Computed values

crystal	space group	case	theory	lowest Γ-point phonon frequency excluding acoustic modes (imaginary reported as negative) [cm⁻¹]
Li3Zn	I4/mmm	on the lattice of Pd3Zn	optB88-vdW	168.4